Simulation summary

an O vacancy with 2 N in place of 2 O beside it near the interface of amorphous Al2O3 on amorphous InGaZnO4, 2.0 Å into the amorphous Al2O3 from interface 1
functional: TASK
remark: one site in one model; shallow levels aren't counted; includes a wider rearrangement of the stack
most stable defect charge state with the Fermi energy at the amorphous InGaZnO4 valence-band edge: 3 e
q at E_F = E_CBM of amorphous InGaZnO4: 0.00 e

dissociation of adsorbed SiH2I2 into adsorbed SiHI2 and H on Cu(111)
functional: optB88-vdW//rev-vdW-DF2
remark: the same calculation in rev-vdW-DF2 missed its lab check; an adsorbate has partly split; the barrier may be far too high, as the path may not begin at the reactant's lowest pose; it probably has a faster way to split; only an estimate, as no saddle converged; a reactant or product has no intact minimum
forward activation barrier from the adsorbed reactant: 0.68 eV